## K₂LiTlSb₂ [Ibam]
r2SCAN+rVV10 results
real part of the dielectric function at 633 nm: 6.2
Im(ε) at 633 nm: 10

## TiGaAl [I4₁/amd]
r2SCAN results
real part of the dielectric function at 633 nm: 2.5
Im(ε) at 633 nm: 22

## SrIrSb [Pnma]
r2SCAN results
real part of the dielectric function at 633 nm: -1.5
Im(ε) at 633 nm: 8.9

## ordered HfNi₂Ga₀.₅Al₀.₅ [P3̄m1]
r2SCAN results
real part of the dielectric function at 633 nm: 3.8
Im(ε) at 633 nm: 11

## La₂CoZnSb [P4/mmm]
r2SCAN+rVV10 results
real part of the dielectric function at 633 nm: 4.6
Im(ε) at 633 nm: 18

## Ti₃RhC [Imma]
r2SCAN results
real part of the dielectric function at 633 nm: 7.1
Im(ε) at 633 nm: 20

## Ti5TaCo4 [P4/mmm]
r2SCAN results
real part of the dielectric function at 633 nm: 8.4
Im(ε) at 633 nm: 20

## Zr₄Ru₇Ge₆ [Im3̄m]
r2SCAN results
real part of the dielectric function at 633 nm: 23
Im(ε) at 633 nm: 37

## LuAu4 [I4/m]
r2SCAN results
real part of the dielectric function at 633 nm: -5.7
Im(ε) at 633 nm: 25

## SrIr₂Si₂ [Fddd]
r2SCAN results
real part of the dielectric function at 633 nm: 2.1
Im(ε) at 633 nm: 9.9

## LaNiZnN [P4/nmm]
r2SCAN results
real part of the dielectric function at 633 nm: -1.3
Im(ε) at 633 nm: 19

## La₂RhTl₈ [P4/mmm]
r2SCAN results
real part of the dielectric function at 633 nm: -13
Im(ε) at 633 nm: 18